| Formula | System | Theory | Remark | ⁷¹Ga QCC (C_Q) [MHz] |
|---|---|---|---|---|
| melt-quenched amorphous InGaZnO4 (quench rate 270 K/ps) | Ga atom (bonded to 4 O; 3.15 Å from the defect) at an O vacancy holding one H (charge -1; as H on metal; the missing O was bonded to 2 In and 1 Ga; nearest metals In at 1.8 Å, Ga at 2.1 Å, In at 2.4 Å, In at 3.5 Å and Ga at 3.5 Å) | LAK on r2SCAN geometries | such values missed their lab check; a learned potential made the glass; it may ionize in a larger cell; metals trap two of the electrons, and in HSE06 such forms are almost never as stable as charge +1 | 29.7 |